First-principles data

r²SCAN ΔSCF predicts that an In atom (neighbours O at 2.09, 2.16, 2.19 and 2.27 Å; H at 1.79 Å; nearest metal Ga at 2.99 Å; 1.79 Å from the defect) at an O vacancy holding two H (charge 0; as two H on metals; the missing O was bonded to 2 In, 1 Ga and 1 Zn; nearest metals In at 2.0 Å, Ga at 2.3 Å, In at 2.5 Å, Zn at 2.5 Å and Zn at 3.4 Å) in reduced-density amorphous InGaZnO₄ (ρ = 4.75 g cm⁻³) (remark: not checked against measurements; a learned potential made the glass) has a core-level In 3d binding-energy shift (relative to its element's mean in the defect-free film) of 0.23 eV.